First-principles data

crystal; space group; case; functional; remark; computed band gap Eg [eV]
MgPd₅Zn₂; I4/mmm; (1 0 0)-oriented surface, 8.2-Å-thick slab; HSE06; -; 0.00
Ti₃Ni₃GeSi₂; -; (101̄0)-oriented slab, approximately 10 Å thick, indexed in the unit cell of the ordered structure; HISS; -; 0.00
Sc4Ru2ZnGa; R-3m; (11-20) surface, 4.6 Å film; PBEsol; -; 0.00
Pt₂AuZn₆; C2/m; (0 0 1)-oriented surface, 15.7-Å-thick slab; HSE12s; -; 0.00
SrLaTeSe; R3m; (112̄0)-oriented surface, 4.4-Å-thick slab; HSE06; -; 0.00
La₃Pt₂Cu₄; C2/m; -; BEEF-vdW; -; 0.00
TiNbMoZn; P4mm; (1 1 0)-oriented surface, 9.2-Å-thick slab; PBEsol; -; 0.00
SrLaCuSe₃; P2₁/m; -; HISS+SOC; -; 1.81
TaNb₂Al₉; C2/m; -; BEEF-vdW; -; 0.00
Fe₂Co₂Ge; -; (0001)-oriented slab, thickness t ≈ 12 Å (ordered-cell indices), Mn substitution at the outermost Fe sites; HSE06; -; 0.00
BaEu₂Cu₆Al₃; C2/m; -; HSE06; -; 0.00
InSiS₃; C2/m; 2D sheet, 1-layer-thick film; HSE06+D3; doubtful: this method may have relaxed the cell to another structure than the given one; 2.17
HfZr₂S₂Te₃Se; Cm; -; HSE12s; -; 0.00
Au4CuGa2; Pbam; (110) surface, 10.9 Å film; HSEsol; -; 0.00
HfCu₂In; -; (110)-oriented slab, approx. thickness 9 Å, Au instead of the outermost Cu; HSE06; -; 0.00
Mg₂ScPd₂; P3̄m1; (101̄0)-oriented surface, 11.7-Å-thick slab; r²SCAN+SOC; -; 0.00